reaction Ir(chd)* + O* → Ir* + cyclo[CH(O)CHCH2CH2CHCH]* on Ir(211), chd: 1,3-cyclohexadiene
functional: harmonic transition-state theory on r2SCAN+rVV10//rev-vdW-DF2
remark: the same calculation in rev-vdW-DF2 missed its lab check on barriers; the barrier may be far too high, as the path may not begin at the reactant's lowest pose
log10 of the forward rate constant in s⁻¹ (200 °C, per site at unit coverages): -27.7
log10 of the forward rate constant in s⁻¹ (300 °C, per site at unit coverages): -20.5
log10 of the forward rate constant in s⁻¹ (400 °C, per site at unit coverages): -15.4
log10 of the backward rate constant in s⁻¹ (300 °C, per site at unit coverages): -6.0

reaction C2H6* → 2 CH3* on Al-terminated γ-TiAl(110)
functional: harmonic transition-state theory on rev-vdW-DF2
remark: this method missed its lab check on barriers
log10 of the forward rate constant in s⁻¹ (200 °C): -16.9
log10 of the forward rate constant in s⁻¹ (300 °C): -11.9
log10 of the forward rate constant in s⁻¹ (400 °C): -8.3
log10 of the backward rate constant in s⁻¹ (300 °C, per site at unit coverages): -7.4
log10 of the reaction probability per collision from the gas (300 °C): -24.2

CH2C(CH2)NC(CH3)NC(CH2)CH2* → CH2C(CH)NC(CH3)NC(CH2)CH2* + H* step on the Ni-terminated δ-Ni2Si(100) slab (axes b < a < c)
functional: harmonic transition-state theory on rev-vdW-DF2
remark: this method missed its lab check on barriers
log10 of the forward rate constant in s⁻¹ (200 °C): 5.5
log10 of the forward rate constant in s⁻¹ (300 °C): 6.8
log10 of the forward rate constant in s⁻¹ (400 °C): 7.7
log10 of the backward rate constant in s⁻¹ (300 °C, per site at unit coverages): 10.6

the reaction ScCp2Cl* → Sc(cyclo[CCHCHCHCH])CpCl* + H* on Al/Sc-terminated Al3Sc(111)
functional: harmonic transition-state theory on optB88-vdW//rev-vdW-DF2
remark: the same calculation in rev-vdW-DF2 missed its lab check on barriers
log10 of the forward rate constant in s⁻¹ (200 °C): 7.0
log10 of the forward rate constant in s⁻¹ (300 °C): 7.9
log10 of the forward rate constant in s⁻¹ (400 °C): 8.6
log10 of the backward rate constant in s⁻¹ (300 °C, per site at unit coverages): -0.2
log10 of the reaction probability per collision from the gas (300 °C): 0.0

reaction Ru(cymene)(tmm)* → Ru(cyclo[C(CH(CH3)2)CHCHC(CH2)CHCH])(tmm)* + H* on Ru(0001), cymene: p-cymene, tmm: trimethylenemethane
functional: harmonic transition-state theory on r2SCAN+rVV10//rev-vdW-DF2
remark: the same calculation in rev-vdW-DF2 missed its lab check on barriers
log10 of the forward rate constant in s⁻¹ (200 °C): 10.6
log10 of the forward rate constant in s⁻¹ (300 °C): 11.0
log10 of the forward rate constant in s⁻¹ (400 °C): 11.4
log10 of the backward rate constant in s⁻¹ (300 °C, per site at unit coverages): -22.0
log10 of the reaction probability per collision from the gas (300 °C): 0.0

reaction Al(N(CH3)2)2(Cp)* → Al(N(CH3)2)(Cp)* + N(CH3)2* on Al-terminated Al3Ti(110)
functional: harmonic transition-state theory on rev-vdW-DF2
remark: this method missed its lab check on barriers
log10 of the forward rate constant in s⁻¹ (200 °C): 9.0
log10 of the forward rate constant in s⁻¹ (300 °C): 9.7
log10 of the forward rate constant in s⁻¹ (400 °C): 10.2
log10 of the backward rate constant in s⁻¹ (300 °C, per site at unit coverages): 4.8
log10 of the reaction probability per collision from the gas (300 °C): 0.0

Mo(NH2)I4* dissociation to Mo(NH2)I3* and I* on the Mo/N termination of β-Mo2N(001)
functional: harmonic transition-state theory on rev-vdW-DF2
remark: this method missed its lab check on barriers; no saddle, as the path falls straight to the products
log10 of the forward rate constant in s⁻¹ (200 °C): 12.5
log10 of the forward rate constant in s⁻¹ (300 °C): 12.5
log10 of the forward rate constant in s⁻¹ (400 °C): 12.5

reaction RhCp(CO)2* → RhCp(CO)* + CO* on Rh(111) precovered with 10.2 O per nm², surface cell area 1.57 nm²
functional: harmonic transition-state theory on r2SCAN+rVV10//rev-vdW-DF2
remark: the same calculation in rev-vdW-DF2 missed its lab check on clean surfaces' barriers; the slab's lower magnetic state isn't used; may be too fast, as any rise to the separated fragments isn't counted
log10 of the forward rate constant in s⁻¹ (200 °C): 10.0
log10 of the forward rate constant in s⁻¹ (300 °C): 10.4
log10 of the forward rate constant in s⁻¹ (400 °C): 10.7
log10 of the reaction probability per collision from the gas (300 °C, if the layer doesn't block it): 0.0

surface reaction CH3OH* + F* ⟶ CH3O* + HF* on the W(110) slab
functional: harmonic transition-state theory on r2SCAN+rVV10//rev-vdW-DF2
remark: the same calculation in rev-vdW-DF2 missed its lab check on barriers; a lower minimum lies just before the saddle
log10 of the forward rate constant in s⁻¹ (200 °C, per site at unit coverages): 8.5
log10 of the forward rate constant in s⁻¹ (300 °C, per site at unit coverages): 9.3
log10 of the forward rate constant in s⁻¹ (400 °C, per site at unit coverages): 9.9

reaction ZrI3* → ZrI2* + I* on Si-terminated ZrSi2(021) (axes c < a < b)
functional: harmonic transition-state theory on RPBE//rev-vdW-DF2
log10 of the forward rate constant in s⁻¹ (200 °C): 7.6
log10 of the forward rate constant in s⁻¹ (300 °C): 8.4
log10 of the forward rate constant in s⁻¹ (400 °C): 9.0
log10 of the backward rate constant in s⁻¹ (300 °C, per site at unit coverages): 6.4

the reaction MoCl4* → MoCl3* + Cl* on Si-terminated hexagonal MoSi2(10-11)
functional: harmonic transition-state theory on r2SCAN+rVV10//rev-vdW-DF2
remark: the same calculation in rev-vdW-DF2 missed its lab check on barriers; the surface itself rearranges; the barrier may be too low, as DFT didn't follow the whole path
log10 of the forward rate constant in s⁻¹ (200 °C): 10.4
log10 of the forward rate constant in s⁻¹ (300 °C): 10.8
log10 of the forward rate constant in s⁻¹ (400 °C): 11.0
log10 of the backward rate constant in s⁻¹ (300 °C, per site at unit coverages): 1.9
log10 of the reaction probability per collision from the gas (300 °C): 0.0

elementary step CCO* + * → C2* + O* on Ni(111)
functional: harmonic transition-state theory on rev-vdW-DF2
remark: this method missed its lab check on barriers
log10 of the forward rate constant in s⁻¹ (200 °C): -11.8
log10 of the forward rate constant in s⁻¹ (300 °C): -7.7
log10 of the forward rate constant in s⁻¹ (400 °C): -4.8
log10 of the backward rate constant in s⁻¹ (300 °C, per site at unit coverages): -2.1

reaction Co(CO)* → Co* + CO* on Co/Si-terminated CoSi(100) precovered with 13.7 Si per nm², surface cell area 1.17 nm²
functional: harmonic transition-state theory on r2SCAN+rVV10//rev-vdW-DF2
remark: the same calculation in rev-vdW-DF2 missed its lab check on clean surfaces' barriers; the barrier may be too high, as the path starts above the reactants' lowest state; the saddle has no imaginary mode on a rigid slab; the slab's lower magnetic state isn't used
log10 of the forward rate constant in s⁻¹ (200 °C): -6.2
log10 of the forward rate constant in s⁻¹ (300 °C): -3.0
log10 of the forward rate constant in s⁻¹ (400 °C): -0.7

SiCl2F2_ad → SiCl2F_ad + F_ad on IrSi (011) (Si-terminated, axes b < a < c)
functional: harmonic transition-state theory on rev-vdW-DF2
remark: this method missed its lab check on barriers; further bonds break past the saddle
log10 of the forward rate constant in s⁻¹ (200 °C): 3.8
log10 of the forward rate constant in s⁻¹ (300 °C): 5.3
log10 of the forward rate constant in s⁻¹ (400 °C): 6.3
log10 of the backward rate constant in s⁻¹ (300 °C, per site at unit coverages): -7.0
log10 of the reaction probability per collision from the gas (300 °C): -7.9

bond scission in adsorbed SiHCl yielding SiCl* + H* on the Ni/Si termination of NiSi(010) (Miller indices for b < a < c)
functional: harmonic transition-state theory on RPBE//rev-vdW-DF2
remark: the saddle has no imaginary mode on a rigid slab
log10 of the forward rate constant in s⁻¹ (200 °C): 9.8
log10 of the forward rate constant in s⁻¹ (300 °C): 10.3
log10 of the forward rate constant in s⁻¹ (400 °C): 10.7
log10 of the backward rate constant in s⁻¹ (300 °C, per site at unit coverages): 7.5

elementary step TiF3* → TiF2* + F* on the Si termination of C54-TiSi2(111) at 8.8 nm⁻² Si precoverage, surface cell area 1.36 nm²
functional: harmonic transition-state theory on RPBE//rev-vdW-DF2
log10 of the forward rate constant in s⁻¹ (200 °C): 5.8
log10 of the forward rate constant in s⁻¹ (300 °C): 6.9
log10 of the forward rate constant in s⁻¹ (400 °C): 7.6
log10 of the backward rate constant in s⁻¹ (300 °C, per site at unit coverages): 7.4